Computed values

Ti3IrRh2 [P4/mmm], Mg at the Ti position (MgTi) (next to 4 Ir, 4 Rh and 4 Ti), substituted fraction x = 1/12; HSEsol; N(E) within ~0.4 eV of EF: 0.606 states/eV per atom
Sr2Zn4GaSn3 [P-4m2], neutral Sr vacancy defect (VSr), supercell of 30 atoms; DFT-PBEsol; N(E) within ~0.4 eV of EF: 0.316 states/eV per atom
HfZrSn [Pnma], neutral Sn vacancy defect (VSn), supercell of 24 atoms; DFT-r2SCAN; N(E) within ~0.4 eV of EF: 0.871 states/eV per atom
LaSc3Al8 [Cm]; DFT-HSE06; N(E) within ~0.4 eV of EF: 0.446 states/eV per atom
Sc2CoAs [Amm2]; DFT-PBEsol; N(E) within ~0.4 eV of EF: 0.740 states/eV per atom
Sr2In [P31m], neutral In self-interstitial (In_i), supercell of 27 atoms; DFT-r2SCAN; N(E) within ~0.4 eV of EF: 0.673 states/eV per atom
Sc4AuZnGa2 [R-3m]; DFT-HSE06; N(E) within ~0.4 eV of EF: 0.442 states/eV per atom
Ta2W3Mo2 [C2/m], neutral N interstitial, 28-atom cell; HISS; N(E) within ~0.4 eV of EF: 0.364 states/eV per atom